compound & system & functional & result \\
\hline
second TS in the Ge-Si bond-breaking reaction of the SiGe model cluster Ge(OH)$_3$-SiH$_3$ with NH$_2$O⁻(aq) & 3 further explicit waters, etchant at 1 mol/L, associative path; at this point: Ge-Si breaks & ωB97M-V/SMD//B3LYP-D4 & Wiberg bond index of the Ge–Si bond to the leaving group 0.14; intrinsic atomic orbital (IAO) charge on the Ge center 1.71 e; q$_{IAO}$(leaving Si) -0.27 e \\
second activated complex formed as water breaks the Ge–Si bond of GeH(SiH$_3$)(OH)-SiH$_3$ (a cluster mimicking SiGe) with the help of NH$_3$ in an aqueous medium & 3 further explicit waters, etchant at 1 mol/L, associative path; at this point: Ge-Si breaks & ωB97M-V/SMD//B3LYP-D4 & Wiberg bond index of the Ge–Si bond to the leaving group 0.13; intrinsic atomic orbital (IAO) charge on the Ge center 0.94 e; q$_{IAO}$(leaving Si) -0.28 e \\
the intermediate in the aqueous oxidation of the Ge-Si bond of Ge(OH)-Si at a corner of a ten-atom cage cut from silicon and capped with H, as on a (111) face, with Si elsewhere (a cluster model of SiGe) by peracetic acid & 3 further explicit waters, etchant at 1 mol/L, multistep oxidation; at this point: with the bond whole & ωB97M-V/SMD//B3LYP-D4 & Wiberg bond index of the Ge–Si bond to the leaving group 0.88; intrinsic atomic orbital (IAO) charge on the Ge center 0.21 e; q$_{IAO}$(leaving Si) 0.58 e \\
second transition state in the aqueous oxidation of the Ge-Si bond of Ge(OH)-Si at a corner of a ten-atom cage cut from silicon and capped with H, as on a (111) face, with Si elsewhere (a cluster model of SiGe) by HO2⁻ & 3 further explicit waters, etchant at 1 mol/L, multistep oxidation; at this point: Ge-O forms, Ge-Si breaks and O-O breaks & ωB97M-V/SMD//B3LYP-D4 & Wiberg bond index of the Ge–Si bond to the leaving group 0.34; intrinsic atomic orbital (IAO) charge on the Ge center 0.15 e; q$_{IAO}$(leaving Si) 0.72 e; Wiberg bond index (WBI) for the incipient Ge–O bond 0.16 \\